HSE06 gives Ba$_4$PHS$_2$ [Imma] a calculated E$_g$ (direct) of 1.36 eV and a calculated energy gap including spin-orbit interaction of 1.35 eV. r2SCAN+rVV10 gives SrIn2Se4 [Fddd] a calculated E$_g$ (direct) of 2.14 eV. HSE06 gives Ag8SnTe6 [Pmn21] a calculated E$_g$ (direct) of 0.77 eV, a calculated energy gap including spin-orbit interaction of 0.65 eV and a calculated spin-orbit-corrected direct band-gap energy of 0.65 eV. HSE06 gives SrSe3 [P21] a calculated E$_g$ (direct) of 1.87 eV and a calculated energy gap including spin-orbit interaction of 1.54 eV. HSE06 gives PbCPH$_6$Br$_3$ [Pm] a calculated E$_g$ (direct) of 2.45 eV, a calculated energy gap including spin-orbit interaction of 1.24 eV and a calculated spin-orbit-corrected direct band-gap energy of 1.24 eV. HSE06 predicts that brannerite-type PuTi$_2$O$_6$ has a calculated E$_g$ (direct) of 3.25 eV. HSE06 gives CsRbGeF$_6$ [P312] a calculated E$_g$ (direct) of 8.04 eV and a calculated energy gap including spin-orbit interaction of 8.03 eV. HSE06 gives Ba$_2$SrWN$_4$ [Pmn2$_1$] a calculated E$_g$ (direct) of 2.59 eV, a calculated energy gap including spin-orbit interaction of 2.41 eV and a calculated spin-orbit-corrected direct band-gap energy of 2.59 eV. HSE06 predicts that Na5TbMo4O16 [I41/a] (remark: 4f levels left out) has a calculated E$_g$ (direct) of 5.39 eV. HSE06 gives lead(IV) sulfide [I4/mcm] a calculated E$_g$ (direct) of 1.37 eV, a calculated energy gap including spin-orbit interaction of 0.25 eV and a calculated spin-orbit-corrected direct band-gap energy of 1.12 eV. HSE06 predicts that C$_{14}$H$_{12}$Br$_2$S$_3$ [P2$_1$2$_1$2] has a calculated E$_g$ (direct) of 4.52 eV and a calculated energy gap including spin-orbit interaction of 4.50 eV. GW (G₀W₀@r2SCAN) gives MgO [Fm-3m] a calculated E$_g$ (direct) of 8.12 eV, a Z factor at the valence band edge of 0.81 and a spectral weight of the quasiparticle peak at the CBM of 0.86. In the lab, it shows a band gap of 7.8 eV (direct).